SCAN predicts that orthorhombic TaCoCuAl (Pmm2, orthorhombic) has a near-Fermi-level density of states (DOS, window half-width ≈ 0.2 eV) of 0.577 states/eV per atom and a mean magnitude of the group velocity on the Fermi surface of 3.666 10⁵ m/s.
PBEsol gives orthorhombic TiCoNiAl (Pmmm, orthorhombic) a near-Fermi-level density of states (DOS, window half-width ≈ 0.2 eV) of 0.781 states/eV per atom and a mean magnitude of the group velocity on the Fermi surface of 3.289 10⁵ m/s.